cubic scandium zirconium phosphide (ScZrP₂) in No. 227 / DFT (PBEsol) / density of electronic states g(E) within roughly 0.4 eV on either side of the Fermi level: 0.354 states/eV per atom / relative energy vs. R3̄m ordering: -0.014 meV per atom
Si2BiO3 in Cmcm / TPSS / density of electronic states g(E) within roughly 0.4 eV on either side of the Fermi level: 0.250 states/eV per atom
monoclinic Zn₆STe₅ in No. 12 / r2SCAN meta-GGA / density of electronic states g(E) within roughly 0.4 eV on either side of the Fermi level: 0.258 states/eV per atom
tetragonal Fe₈S₄TeSe₃ in No. 107, uniaxial ε_[100] = +3.6%, ε⊥ = 0 / rev-vdW-DF2 / density of electronic states g(E) within roughly 0.4 eV on either side of the Fermi level: 0.780 states/eV per atom / strain energy: 7.884 meV per atom / tension-positive uniaxial stress: 4.369 GPa
orthorhombic TaSnSi₆C₄Ge₄ in No. 38 / rSCAN / density of electronic states g(E) within roughly 0.4 eV on either side of the Fermi level: 0.279 states/eV per atom
monoclinic Fe-Pt-Pd compound Fe₂Pt₃Pd₇ in No. 12, shear strain of +5.4% between the [010] and [100] directions / DFT-LDA / density of electronic states g(E) within roughly 0.4 eV on either side of the Fermi level: 1.130 states/eV per atom / spin polarization around the Fermi energy: -23.06 % / highest spin magnetic moment among all atomic sites: 3.133 μB
tetragonal Pd-Ni-Ag compound Pd₉NiAg₂ in No. 123, (001) in-plane biaxial strain of -2% / DFT (PBEsol) / density of electronic states g(E) within roughly 0.4 eV on either side of the Fermi level: 1.262 states/eV per atom / spin polarization around the Fermi energy: -19.38 % / strain energy: 6.698 meV per atom / average in-plane normal stress (+ tensile, − compressive): -3.818 GPa
Pd9Ni2Au in P4/mmm, at 6 GPa / r2SCAN meta-GGA / density of electronic states g(E) within roughly 0.4 eV on either side of the Fermi level: 1.165 states/eV per atom / spin polarization around the Fermi energy: -47.32 % / highest spin magnetic moment among all atomic sites: 1.022 μB
hexagonal ZrFe₆Ge₄Si₂ in No. 191 / DFT (PBEsol) (remark: doubtful) / density of electronic states g(E) within roughly 0.4 eV on either side of the Fermi level: 0.906 states/eV per atom / highest spin magnetic moment among all atomic sites: 1.418 μB
monoclinic vanadium molybdenum niobium oxide (VMo₂NbO₈) in No. 10 / DFT (PBEsol) / density of electronic states g(E) within roughly 0.4 eV on either side of the Fermi level: 0.562 states/eV per atom
orthorhombic cobalt nickel arsenide (CoNiAs) in No. 62 / DFT (PBEsol) / density of electronic states g(E) within roughly 0.4 eV on either side of the Fermi level: 0.619 states/eV per atom / energy relative to the P6̄2m phase: -57.05 meV per atom
orthorhombic Ni-Pt-Ag compound Ni₃PtAg₅ in No. 44, (100)-layered antiferromagnetic order / BEEF-vdW (remark: doubtful: a label or description may not fit the structure that was computed) / density of electronic states g(E) within roughly 0.4 eV on either side of the Fermi level: 0.966 states/eV per atom / highest spin magnetic moment among all atomic sites: 0.393 μB
NaCl-type lutetium bismuthide / DFT (PBEsol) / density of electronic states g(E) within roughly 0.4 eV on either side of the Fermi level: 0.170 states/eV per atom
orthorhombic Zr-Au-Pb compound ZrAuPb in No. 62 / DFT (PBEsol) / density of electronic states g(E) within roughly 0.4 eV on either side of the Fermi level: 0.520 states/eV per atom
orthorhombic scandium manganese germanide (ScMnGe) in No. 62 / r2SCAN meta-GGA / density of electronic states g(E) within roughly 0.4 eV on either side of the Fermi level: 0.642 states/eV per atom / highest spin magnetic moment among all atomic sites: 3.348 μB
Ta2TiSi2C5 in P3m1, P3m1 order with 10% unlike pairs / HSE06 hybrid DFT / density of electronic states g(E) within roughly 0.4 eV on either side of the Fermi level: 0.186 states/eV per atom
PtNi3S6 in R32 / DFT (PBEsol) / density of electronic states g(E) within roughly 0.4 eV on either side of the Fermi level: 0.565 states/eV per atom / relative energy vs. R3 ordering: 4.642 meV per atom
GeSn3S7Te in P3m1, on the lattice of HfSn3S7Te / rev-vdW-DF2 / density of electronic states g(E) within roughly 0.4 eV on either side of the Fermi level: 0.213 states/eV per atom
rhombohedral La-Pb compound La₄Pb₃ in No. 148 / SOGGA / density of electronic states g(E) within roughly 0.4 eV on either side of the Fermi level: 0.911 states/eV per atom
PtI3 in P321 / DFT (PBEsol) / density of electronic states g(E) within roughly 0.4 eV on either side of the Fermi level: 0.750 states/eV per atom
orthorhombic Mo-Ru-Ir-Pt compound Mo₃RuIrPt in No. 38, uniaxially strained by +1.2% along [001] / r2SCAN meta-GGA / density of electronic states g(E) within roughly 0.4 eV on either side of the Fermi level: 0.758 states/eV per atom / tension-positive uniaxial stress: 3.846 GPa
trigonal Ti₃VC₂P₂ in No. 164, uniaxially strained by +1.2% along [0001] / r2SCAN meta-GGA / density of electronic states g(E) within roughly 0.4 eV on either side of the Fermi level: 0.434 states/eV per atom / strain energy: 1.701 meV per atom / tension-positive uniaxial stress: 3.585 GPa
monoclinic rubidium potassium ytterbium sulfide (RbK₂Yb₃S₆) in No. 12 / DFT (PBEsol) (remark: doubtful: a missing or small moment may come from starting with too little spin, or none) / density of electronic states g(E) within roughly 0.4 eV on either side of the Fermi level: 3.142 states/eV per atom
rhombohedral Ta₄Se₃S₅ in No. 160 / DFT-LDA / density of electronic states g(E) within roughly 0.4 eV on either side of the Fermi level: 0.479 states/eV per atom
TaW3S7Te in P3m1, -1.5% uniaxial strain along [11-20] / r²SCAN+D3(BJ) / density of electronic states g(E) within roughly 0.4 eV on either side of the Fermi level: 0.211 states/eV per atom / strain energy: 3.054 meV per atom / tension-positive uniaxial stress: -3.400 GPa
orthorhombic Ru-Al-Sn compound Ru₆Al₅Sn in No. 65 / AM05 / density of electronic states g(E) within roughly 0.4 eV on either side of the Fermi level: 0.712 states/eV per atom
ZrSn3S7Te in P3m1, +0.8% uniaxial strain along [1-100] / vdW-DF2 / density of electronic states g(E) within roughly 0.4 eV on either side of the Fermi level: 0.187 states/eV per atom
orthorhombic potassium uranium copper sulfide (KUCuS₃) in No. 63, uniaxial ε_[001] = +1.5%, ε⊥ = 0 / BEEF-vdW / density of electronic states g(E) within roughly 0.4 eV on either side of the Fermi level: 0.639 states/eV per atom / spin polarization around the Fermi energy: 99.69 % / highest spin magnetic moment among all atomic sites: 2.066 μB
monoclinic La-Y-Rh-In compound LaYRh₂In₄ in No. 12, at a pressure of 4.5 GPa / DFT-LDA / density of electronic states g(E) within roughly 0.4 eV on either side of the Fermi level: 0.501 states/eV per atom
orthorhombic strontium copper oxide (SrCu₂O₃) in No. 59, uniaxial ε_[001] = -3%, ε⊥ = 0 / r2SCAN meta-GGA / density of electronic states g(E) within roughly 0.4 eV on either side of the Fermi level: 0.292 states/eV per atom
trigonal zirconium vanadium tin selenide (ZrV₂SnSe₈) in No. 164, (0001)-layered antiferromagnetic order / r²SCAN+D3(BJ) / density of electronic states g(E) within roughly 0.4 eV on either side of the Fermi level: 0.431 states/eV per atom / highest spin magnetic moment among all atomic sites: 1.501 μB / ΔE with respect to the FM-initialized state: -0.62 meV per V atom
tetragonal Mn-Fe-Zn compound MnFe₂Zn in No. 123 / optB86b-vdW / density of electronic states g(E) within roughly 0.4 eV on either side of the Fermi level: 1.392 states/eV per atom / spin polarization around the Fermi energy: -16.67 % / highest spin magnetic moment among all atomic sites: 2.218 μB